r²SCAN predicts that Si-terminated C54 TiSi2(010) with one adsorbed N atom per cell (cut with its top layer 0.72 Å above the next (Ti) layer, 163 Å² surface cell, with a the shortest axis and c the longest) (remark: the bare face reconstructs in this cell) has a mean Si-N bond length between added atoms and substrate of 1.74 Å and a mean Ti-N bond length between added atoms and substrate of 1.97 Å.